First-principles data

## YSc<sub>2</sub>AlN<sub>4</sub> in No. 65, +2.4% biaxial strain in the (010) plane
r2SCAN results
calculated smallest direct gap: 0.658 eV